amorphous oxide with a metal composition of In:Ga:Zn = 2:1:1, In atom (neighbours O at 2.02, 2.02, 2.13, 2.15 and 2.17 Å; nearest metal Zn at 3.08 Å; 2.52 Å from the defect) at interstitial H (charge +1; as a hydroxyl; nearest metals In at 2.4 Å, In at 2.5 Å, Ga at 2.6 Å, In at 2.8 Å and In at 3.0 Å) by r2SCAN meta-GGA (remark: such values missed their lab check, which had only other elements; a learned potential made the glass) → quadrupole coupling C_Q of ¹¹⁵In -222 MHz, field-gradient asymmetry η 0.86
NiSi (Pnma), MnP structure with b < a < c, sheared on the (101) plane in the [010] direction, remaining stresses relaxed to zero by GGA-PBEsol (remark: the same calculation in r2SCAN missed its lab check; not well converged with the k-mesh, so an early peak may not be real; the crystal gives way abruptly) → ideal shear strength (first peak of the true stress) 12.5 GPa
gas-phase reaction ScCp2(OH) → ScCp2 + OH by CCSD(T)//PBE0-D3(BJ) (remark: not checked against measurements) → bond dissociation enthalpy at 298 K 499.0 kJ/mol
cleavage of the ScI2–OH bond in gas-phase ScI2(OH) by B2GP-PLYP-D3(BJ)//ωB97X-D3(BJ) (remark: not checked against measurements) → bond dissociation energy at 0 K 5.57 eV
OH-terminated amorphous HfO2 (6.7 OH nm⁻²), HfI4 adsorbed on a full inhibitor layer of butanethiol (bound by BuSH + OH* → C4H9S* + H2O; 3.3 per nm²), less one molecule per cell,, supercell area of 1.19 nm² by ωB97M-V//r2SCAN+rVV10 (remark: not checked against measurements; one patch of a glass that a learned potential made) → molecular adsorption energy (negative if bound) -1.88 eV
protolysis transition state (NbCl5 + (CH3)2NNH2 → Nb(CH3N(CH3)NH)Cl4 + HCl, gas phase), singlet pathway by ωB97X-D3(BJ) → magnitude of the imaginary frequency 950 cm-1, total Hirshfeld charge on the first reactant's atoms -0.28 e
In2O3:Cl (Ia-3, [Cl] = 9.5×10²⁰ cm⁻³, 2.08% of O sites), periodically repeated neutral dopants, lattice constants fixed at the undoped r2SCAN values, no SOC by r2SCAN meta-GGA (remark: not checked against measurements) → Fermi level above the conduction band edge 1.197 eV
pair of neutral B and Mo atoms in vacuum, minimum-energy electronic state among those found by scalar-relativistic r2SCAN → energy of the next electron configuration found above the lowest (1.3 Å apart) 0.09 eV, energy of the next electron configuration found above the lowest (1.4 Å apart) 0.11 eV, energy of the next electron configuration found above the lowest (1.5 Å apart) 0.01 eV, energy of the next electron configuration found above the lowest (1.6 Å apart) 0.09 eV
4H-SiC (P63mc), interstitial P, 4H polytype, charge +1, no free-carrier scattering, averaged over directions by PBEsol (partly with r2SCAN force constants) + T-matrix and Boltzmann transport (remark: the same calculation in r2SCAN missed its lab check on dopants that give free carriers; the defect's scattering is probably a little low; rough, as it's largely extrapolated to long waves; from a small supercell, whose images affect the defect strongly) → lattice thermal conductivity at 300 K (1e21 defects/cm³) 56.1 W/(m K)
vanadium on W's site in free-standing monolayer WSe2 (2H) under 4% biaxial tension by HSE06 hybrid DFT (remark: such values missed their lab check) → transition level above valence band (+1/0) -0.11 eV, transition level below conduction band (+1/0) 1.60 eV, transition level relative to the vacuum level (+1/0) -5.71 eV, transition level above valence band (0/-1) 0.75 eV, transition level below conduction band (0/-1) 0.74 eV, transition level relative to the vacuum level (0/-1) -4.85 eV
amorphous Ga2O3, O atom (bonded to 3 Ga; 3.93 Å from the defect) at an O vacancy (charge +2; the missing O was bonded to 3 Ga; nearest metals Ga at 2.2 Å, Ga at 2.4 Å, Ga at 2.7 Å, Ga at 3.4 Å and Ga at 3.5 Å) by HSE06 on r2SCAN geometries (remark: such values missed their lab check; a learned potential made the glass) → quadrupole coupling C_Q of ¹⁷O 5.12 MHz
Si0.5Ge0.5(100) 2×1 with a single Cl bonded to each dimer atom, etch step Cl2(g) → Cl (held as an anion, near the surface but with no covalent bond to it) + Cl (on the site's own Ge and its neighbour Si), with the surface's Ge-Si (the named bond) parted (the first reaction of Cl2 near the Ge-Si dimer bond of (*Si)2(*SiCl)GeCl), initial Si site coordination: 1 Cl at 2.04 Å + 3 Ge at 2.38/2.39/2.46 Å, A_cell = 1.22 nm² by r2SCAN+rVV10 (remark: one random arrangement of the alloy) → zero-point correction to the activation barrier (from the adsorbed state) -0.01 eV, zero-point correction to the transition-state energy (relative to the separated reactants) 0.00 eV, zero-point correction to the adsorption energy before reaction 0.01 eV, zero-point correction to the reaction energy (from the separated reactants to the product) 0.03 eV
electron-impact ion-pair formation from gas-phase GeH2F giving GeHF⁺ and H⁻ by CCSD(T)//ωB97X-D3(BJ) (remark: not checked against measurements) → thermochemical threshold energy at 0 K 10.93 eV
Al(CH3)2* dissociation into Al(CH3)* and CH3* on Rh(111) by RPBE//rev-vdW-DF2 (remark: no saddle was found on the path) → energy of the proposed path's top above the adsorbed reactant 0.02 eV
CsCl-type AuCd by LAK (remark: not checked against measurements; the lattice has imaginary phonons at 295 K in one or more functionals) → Fermi surface area summed over both spins 32.7 Å⁻², mean Fermi velocity 16.0 ×10⁵ m/s, density of states at the Fermi level 0.241 states/(eV atom)
bare (0001) β-Si3N4, Cl atom (bonded to Si) of intact adsorbed SiCl4, coverage = 0.67/nm2 by r2SCAN+rVV10 (remark: the surface is metastable, as it has a lower form; at best metastable, as a reacted form is lower) → bond length Cl-Si 2.09 Å, height above the adsorbate-free surface's top heavy atom 3.5 Å